cubic nickel disilicide (#225), substrate-free layer, 1.24 nm thick, parallel to the (111) plane, 12 atomic layers, both faces Si-terminated and cut 0.78 Å above the next Ni layer, with 8 Cl atoms/nm² adsorbed in an ordered layer on the top face; RPBE on rescaled r2SCAN geometries (remark: not checked against measurements); E_ads per Cl atom (vs. ½ Cl2, negative = exothermic, ZPE excluded) -1.70 eV
cubic gallium(III) arsenide, Te-on-As substitution, charge +1, no free-carrier scattering, 1e20 defects/cm³; HSE06 (partly with r2SCAN force constants) + T-matrix and Boltzmann transport (remark: the same calculation in r2SCAN missed its lab check on dopants that give free carriers); lattice thermal conductivity at 300 K with defect scattering from the mass difference only 39.2 W/(m·K)
gas-phase dissociative electron attachment e⁻ + Ti(MeCp)F3 → TiF3⁻ + MeCp; ωB97M-V//ωB97X-D3(BJ) (remark: not checked against measurements); reaction threshold energy from thermochemistry at 0 K 1.94 eV
RuCp2 on bare Mo(110), coverage 0.89 per nm², intact; r2SCAN+rVV10 (remark: partly dissociated, with a bond stretched by over 18%); net atoms-in-molecules (Bader) charge on the adsorbate -1.82 e; work function change upon adsorption -1.11 eV
isolated neutral P–Lu diatomic system, lowest electronic state found, the interaction energy over the bare nuclei's repulsion; scalar-relativistic r2SCAN (remark: not checked against measurements); interatomic screening function at 0.25 Å separation 0.163; interatomic screening function at 0.3 Å separation 0.124; interatomic screening function at 0.35 Å separation 0.0962; interatomic screening function at 0.4 Å separation 0.0763; interatomic screening function at 0.45 Å separation 0.0611; interatomic screening function at 0.5 Å separation 0.0490
Sc-substituted polar orthorhombic HfO2 with Sc on 6.25% of cation sites and 1.56% of the O sites vacant to compensate it, (111) film at -2% biaxial strain, one quasi-random Hf30Sc2O63 cell, single domain, axis 1 the long one and 3 along the polarization as counted from fluorite; LDA (remark: not checked against measurements); piezoelectric tensor component e33 -1.66 C/m2; piezoelectric tensor component e31 -0.76 C/m2; piezoelectric tensor component e32 -1.37 C/m2; piezoelectric tensor component e15 -0.06 C/m2; piezoelectric tensor component e24 0.73 C/m2
gaseous ZrF2Cl, name: chlorodifluorozirconium; ωB97M-V without VV10//ωB97X-D3(BJ); net dipole moment 0.35 D
CH3C(N)NC(CH2)O* → CH3C(N)NC(CH)O* + H* on Cu(111); rev-vdW-DF2; C–H distance in the transition state, breaking bond 1.82 Å; magnitude of the imaginary vibrational wavenumber at the saddle point, slab kept rigid 786 cm⁻¹; transition-state net Bader charge of the adsorbate -1.42 e; ΔZPE‡ (forward) -0.19 eV